According to DFT (PBE), a two-dimensional crystal of GaLiSSe (on the lattice of InGaSSe) (remark: doubtful) has an average nearest-neighbor distance at the 4-coordinate Li site of 2.553 Å.